First-principles data

GGA-PBE predicts that Mg3CdO4 (010) in C2/m (4.6 Å slab) has a surface energy of 1.83 J/m².
GGA-PBEsol predicts that Na4H3F in Pm-3m has a static permittivity of 8.0.
PET-OMAD-S+D3(BJ) (machine-learned potential) gives an atomically thin sheet of berndtite (SnS2) in P-3m1 (layer count 1) a cleavage energy of 0.50 J/m².
r²SCAN+rVV10 predicts that an atomically thin sheet of TiPtSTe3 in Pm (layer count 1) (remark: doubtful) has a work function of 4.47 eV.
GGA-PBE predicts that bct In (001) (4.6 Å slab) has a surface energy of 0.44 J/m². Experimentally, In (I4/mmm) has a mean surface energy of 0.63 J/m² (generally measured just below the melting point).
r²SCAN gives a (100) surface slab of ReCoB (~8 Å thick) a density of states within about 0.2 eV of the Fermi level of 0.794 states/eV per atom.
DFT-LDA predicts that a sheet of SbGaSe2Te (remark: doubtful) has an electron affinity of 4.60 eV.
PBE+D3(BJ) predicts that neutral Mg_i in MgZnSSe in P3m1 (36-atom supercell, elemental reference states) (remark: doubtful: it includes the strain energy of another functional's geometry) has a defect formation energy of 1.01 eV.
HSE06@PBE gives SnGeO4 (010) in Cmmm (13.1 Å slab) an ionization potential of 8.80 eV.
HSE predicts that GeSb2STe3 in R3m (remark: doubtful: the step to a band edge, which was taken from another method's bands, may not hold here) has a calculated smallest direct gap of 0.231 eV.
rev-vdW-DF2 gives TiWRh2 (110) in P4/mmm (3.9 Å slab) a work function of 4.56 eV.
HSE06@PBE gives B1 BaSe (001) (13.1 Å slab) an electron affinity of 2.11 eV. As measured, BaSe (cubic, Fm-3m) has an electron affinity of 0.95 eV (298 K).
DFT-LDA gives the (10-10) surface of YTaC2 in R-3m (5.6 Å film) a work function of 4.08 eV.
r²SCAN predicts that the (001) surface of HfTa2Si6 in C222 (13.3 Å film) has a work function of 4.16 eV.
DFT-LDA predicts that neutral F_i in InAlNSb in R3m (supercell of 28 atoms) has a density of states within about 0.4 eV of the Fermi level of 0.236 states/eV per atom.
PET-OMat-S (machine-learned potential) gives PtPdNi2SiGe3 in Pm a volume of 14.8 Å³ per atom.